Simulation summary

amorphous SiO2 film surface with an areal OH density of 4.1/nm², reaction O-H* + Mo(NtBu)2(NMe2)2 → O-Mo(NtBu)2(NMe2)* + HNMe2 (Mo(NtBu)2(NMe2)2 = bis(tert-butylimido)bis(dimethylamido)molybdenum) at a full inhibitor layer of acetic acid (bound by AcOH + OH* → C2H3O2* + H2O; 3.4 per nm²), 1.45 nm² supercell, gas pressure 10 Pa / transition-state theory on ωB97M-V//r2SCAN+rVV10 (remark: not checked against measurements; an unconfirmed saddle; one patch of a glass that a learned potential made; the slab has a lower form; with estimated vibrations) / Arrhenius E_a of the reaction from the adsorbed state at 250 °C: 0.61 eV / log10 of the surface reaction rate constant relative to the adsorbed state, k in s⁻¹, T = 250 °C: 5.6 / log10 γ (γ = reaction probability per collision) at 250 °C: -6.5
amorphous Al2O3 film surface with an areal OH density of 7.2/nm², reaction O-H* + GaMe3 → O-GaMe2* + CH4 (GaMe3 = trimethylgallium), 1.11 nm² supercell, gas pressure 10 Pa / transition-state theory on optB88-vdW//r2SCAN+rVV10 (remark: r2SCAN+rVV10 missed its lab check on sticking probabilities; includes a surface proton's move; one patch of a glass that a learned potential made; the slab has a lower form) / Arrhenius E_a of the reaction from the adsorbed state at 250 °C: 0.28 eV / log10 of the surface reaction rate constant relative to the adsorbed state, k in s⁻¹, T = 250 °C: 10.3
amorphous Si3N4 with 4.3 NH2 and 4.3 NH per nm², reaction [C2HN3]H* + RuO4 → [C2HN3]ORuO2(OH)* at a full inhibitor layer of 1,2,4-triazole (bound by triazole + NH2* → C2H2N3* + NH3; 3.4 per nm²), 1.16 nm² cell, gas at 10 Pa / transition-state theory on r2SCAN+rVV10 (remark: not checked against measurements; its edge-sharing tetrahedra may be unusually reactive; one patch of a glass that a learned potential made; the slab has a lower form; with estimated vibrations) / Arrhenius E_a of the reaction from the adsorbed state at 250 °C: 1.22 eV / log10 A (s⁻¹), reaction from the adsorbed state, 250 °C: 11.7 / log10 of the surface reaction rate constant relative to the adsorbed state, k in s⁻¹, T = 250 °C: 0.0 / decadic logarithm of the reverse reaction rate constant, k in s⁻¹, at 250 °C: -9.0 / log10 γ (γ = reaction probability per collision) at 250 °C: -10.0
pristine Ru(0001), reaction tBuCOOH → O2CtBu* + H* (by O-H scission; tBuCOOH = pivalic acid), 1.01 nm² supercell, gas pressure 10 Pa / transition-state theory on optB88-vdW//r2SCAN+rVV10 (remark: r2SCAN+rVV10 missed its lab check on sticking probabilities) / Arrhenius E_a of the reaction from the adsorbed state at 250 °C: 0.27 eV / log10 of the surface reaction rate constant relative to the adsorbed state, k in s⁻¹, T = 250 °C: 10.3 / decadic logarithm of the reverse reaction rate constant, k in s⁻¹, at 250 °C: 0.2 / log10 γ (γ = reaction probability per collision) at 250 °C: 0.0
bare TiN(100), reaction [C5H4N]* + Ru(PhEt)(Et-chd) → [C5H4N]Ru(PhEt)* + Et-chd (Ru(PhEt)(Et-chd) = (1-ethyl-1,4-cyclohexadiene)(ethylbenzene)ruthenium) at a full inhibitor layer of pyridine (bound by pyridine → C5H4N* + ½ H2; 4.5 per nm²), 1.78 nm² cell, gas at 10 Pa / transition-state theory on optB88-vdW//r2SCAN+rVV10 (remark: not checked against measurements; from a constrained structure, not a true saddle; its electronic state is in doubt; with estimated vibrations) / Arrhenius E_a of the reaction from the adsorbed state at 250 °C: 6.09 eV / log10 of the surface reaction rate constant relative to the adsorbed state, k in s⁻¹, T = 250 °C: -44.8
bare W(110), reaction MoO2Cl2 → MoOCl2* + O* at a full inhibitor layer of pyridine (bound by pyridine → C5H4N* + ½ H2; 4.7 per nm²), 1.48 nm² cell, gas at 10 Pa / transition-state theory on r2SCAN+rVV10 (remark: not checked against measurements; from a constrained structure, not a true saddle; the adsorbed precursor is ionized, so this holds only at about one per cell; the inhibitors move aside, over an unknown barrier; the rate leaves out the wait in a deeper state, so may be far too fast; the top may be a constrained point on the way into the layer; with estimated vibrations) / Arrhenius E_a of the reaction from the adsorbed state at 400 °C: 0.29 eV / log10 A (s⁻¹), reaction from the adsorbed state, 400 °C: 12.0 / log10 of the surface reaction rate constant relative to the adsorbed state, k in s⁻¹, T = 400 °C: 9.8 / base-10 logarithm of the per-site forward rate in s⁻¹ at 400 °C, assuming no reverse reaction: 3.8
amorphous HfO2 film surface with an areal OH density of 6.7/nm², reaction O-H* + HfCl4 → O-HfCl3* + HCl at a full inhibitor layer of trimethoxy(phenyl)silane (bound by SiPh(OMe)3 + H* → SiC8H11O2* + CH4O; 2.5 per nm²), less one molecule per cell,, 1.19 nm² supercell, gas pressure 10 Pa / transition-state theory on optB88-vdW//r2SCAN+rVV10 (remark: not checked against measurements; one patch of a glass that a learned potential made; the reference layer relaxed to a lower form; with estimated vibrations) / Arrhenius E_a of the reaction from the adsorbed state at 250 °C: 1.73 eV / log10 of the surface reaction rate constant relative to the adsorbed state, k in s⁻¹, T = 250 °C: -3.5 / decadic logarithm of the reverse reaction rate constant, k in s⁻¹, at 250 °C: 1.9 / Arrhenius activation energy for desorption of the gaseous product at 250 °C: 0.39 eV / 250 °C desorption rate constant of the gaseous product, as log10(k/s⁻¹): 10.5 / log10 γ (γ = reaction probability per collision) at 250 °C: 0.0